{"compound": "tetragonal nickel tantalate", "space_group": "P4₂/mnm", "observed": "a = 4.7, c = 9.1 Å (trirutile)", "method": "PBEsol", "lattice constant a [Å]": 4.727, "lattice constant c [Å]": 8.998}